We ran r²SCAN on tetragonal Al2CuRuCo (space group P4mm, No. 99) and found that its density of states N(E) averaged over approximately EF ± 0.2 eV is 0.661 states/eV per atom.
We ran PBEsol on Zr5Ni2Rh (space group P-4m2) and found that its density of states N(E) averaged over approximately EF ± 0.2 eV is 0.912 states/eV per atom.
When tetragonal Al5Ag2Ta (space group I4/mmm, No. 139) is calculated with HSE06, the density of states N(E) averaged over approximately EF ± 0.2 eV is 0.268 states/eV per atom, the modulus of rigidity (Hill average) is 60.01 GPa, the E_Hill is 149.8 GPa, the elastic constant C11 is 183.7 GPa, the elastic constant C12 is 95.97 GPa and the elastic constant C13 is 59.96 GPa.
We ran LDA on trigonal Al2Pt2LaMg (space group P-3m1, No. 164) and found that its density of states N(E) averaged over approximately EF ± 0.2 eV is 0.588 states/eV per atom.
When Sc3SiS2 (space group Immm) (-1% biaxial strain in the (001) plane) is calculated with mBEEF, the density of states N(E) averaged over approximately EF ± 0.2 eV is 0.287 states/eV per atom.
We ran PBEsol on tetragonal MnLaSiN (space group P4/nmm, No. 129) ([001] axis strained uniaxially by -1.2%) and found that its density of states N(E) averaged over approximately EF ± 0.2 eV is 0.416 states/eV per atom, its spin polarization near the Fermi level is 20.62 %, its largest atomic spin magnetic moment is 1.470 μB, its magnetocrystalline anisotropy K per atom (K > 0 for an easy axis) is 0.020 meV/atom, its MAE per unit volume (positive for easy-axis anisotropy) is 0.211 MJ/m³ and its element-resolved orbital moment for the most magnetic element is 0.025 μB.
When BaSbAs (space group P21/m) (+0.5% uniaxial strain along [001]) is calculated with OFR2 (remark: doubtful), the density of states N(E) averaged over approximately EF ± 0.2 eV is 0.317 states/eV per atom.
When trigonal NiAg2 (space group P-3m1, No. 164) is calculated with LDA, the density of states N(E) averaged over approximately EF ± 0.2 eV is 0.713 states/eV per atom and the average Fermi velocity is 4.298 10⁵ m/s.
When Ni2Cu (space group P-3m1) (-1.5% biaxial strain in the (0001) plane) is calculated with PBEsol, the density of states N(E) averaged over approximately EF ± 0.2 eV is 1.305 states/eV per atom, the average Fermi velocity is 2.552 10⁵ m/s, the spin polarization near the Fermi level is -66.29 %, the largest atomic spin magnetic moment is 0.445 μB, the element-resolved orbital moment for the most magnetic element is 0.037 μB and the energy relative to the unstrained structure is 6.796 meV/atom.
When CaPtGa6 (space group P4/mmm) (-1% biaxial strain in the (001) plane) is calculated with vdW-DF-C09, the density of states N(E) averaged over approximately EF ± 0.2 eV is 0.292 states/eV per atom.
When tetragonal CoMn2Si (space group I4/mmm, No. 139) is calculated with LDA, the density of states N(E) averaged over approximately EF ± 0.2 eV is 0.664 states/eV per atom, the spin polarization near the Fermi level is 86.92 %, the modulus of rigidity (Hill average) is 121.9 GPa, the E_Hill is 316.2 GPa, the elastic constant C11 is 448.1 GPa and the elastic constant C12 is 126.8 GPa.
When cubic NiNb7 (space group Im-3m, No. 229) is calculated with BEEF-vdW, the density of states N(E) averaged over approximately EF ± 0.2 eV is 1.015 states/eV per atom, the modulus of rigidity (Hill average) is 56.99 GPa, the E_Hill is 153.8 GPa, the elastic constant C11 is 267.6 GPa, the elastic constant C12 is 120.5 GPa and the elastic constant C44 is 48.02 GPa.